Calculated properties

We ran r2SCAN on a random solid solution of CuAlxGa1−xS2 (x = 0.125) [I-42d] and found that its mixing energy is 0.3 meV/atom, its interaction parameter is 0.012 eV per shared site, its density is 4.30 g/cm³ and its volume above Vegard's law is 0.0 %.
When a random solid solution of Mo3S2Se2 [R-3] is calculated with r2SCAN, the mixing energy is 4.4 meV/atom, the interaction parameter is 0.031 eV per shared site, the density is 5.84 g/cm³ and the volume above Vegard's law is 0.1 %.